First-principles data

At the r2SCAN level, the Si_Ta (q = 0) defect in TaSiAs (space group P4/nmm, tetragonal) (24-atom cell) shows a mean density of states in a window of roughly ±0.4 eV centred on EF of 0.289 states/eV per atom. At the PBE level, the In_Li defect (next to 4 Ag and 4 Li) in BiPbAg2Li4 (space group R3m, rhombohedral) (1 in 16) shows a mean density of states in a window of roughly ±0.4 eV centred on EF of 0.184 states/eV per atom. According to r2SCAN, RuMo2N3 (space group Cc, monoclinic) has a mean density of states in a window of roughly ±0.4 eV centred on EF of 0.459 states/eV per atom. According to PBE, the Vac_Fe (q = 0) defect (site 2 of 2) in ZrFe2PbO6 (space group R3, rhombohedral) (30-atom cell) (remark: not the ground state; doubtful) has a mean density of states in a window of roughly ±0.4 eV centred on EF of 0.324 states/eV per atom. According to BLYP, a neutral Pd vacancy (site 1 of 3) in Y3Pd4 (space group R-3) (28-atom cell) has a mean density of states in a window of roughly ±0.4 eV centred on EF of 0.576 states/eV per atom. At the r2SCAN level, Nb3Ta3C2N (space group P3, trigonal) shows a mean density of states in a window of roughly ±0.4 eV centred on EF of 0.336 states/eV per atom and a mixing energy relative to TaNbN and TaNbC in the P31m structure of -13.85 meV atom⁻¹. According to PBE, the Bi_Te defect (site 2 of 3) in NiPd5Te6 (space group P-3m1, trigonal) (16.7% Bi) has a mean density of states in a window of roughly ±0.4 eV centred on EF of 0.554 states/eV per atom. According to LDA, Hf substituting for Sc in ScRu3C (space group Pm-3m) (25% Hf) has a mean density of states in a window of roughly ±0.4 eV centred on EF of 0.537 states/eV per atom. At the LDA level, cuprostibite (Cu2Sb) shows a mean density of states in a window of roughly ±0.4 eV centred on EF of 0.299 states/eV per atom. According to r²SCAN+SOC, Bi substituting for Se in CuRh2Se4 (space group I41/amd) (1 in 16) has a mean density of states in a window of roughly ±0.4 eV centred on EF of 0.355 states/eV per atom. At the PBE level, the SiC (11-20) surface (space group P6_3/mmc, hexagonal) (7.1 Å film) shows a mean density of states in a window of roughly ±0.4 eV centred on EF of 0.200 states/eV per atom. According to PBEsol, O substituting for C in WC (space group Immm) (under -1.5% of biaxial strain in the (110) plane, 1 in 16) has a mean density of states in a window of roughly ±0.4 eV centred on EF of 0.508 states/eV per atom. According to LAK, the Zn_Li defect in α-BiLi (6.25% Zn) (remark: doubtful: differences from other cells or methods may come from unequal k-meshes, smearings or other settings) has a mean density of states in a window of roughly ±0.4 eV centred on EF of 0.318 states/eV per atom. At the WC level, the Ga_Al defect (14-fold site) in Al4CuNi3 (space group R-3m, rhombohedral) (25% Ga) shows a mean density of states in a window of roughly ±0.4 eV centred on EF of 0.335 states/eV per atom. According to rSCAN, Al2Ta3Sc3N2 (space group Amm2, orthorhombic) has a mean density of states in a window of roughly ±0.4 eV centred on EF of 0.503 states/eV per atom. At the SCAN level, Mo4TaSc (space group F-43m, cubic) shows a mean density of states in a window of roughly ±0.4 eV centred on EF of 0.525 states/eV per atom.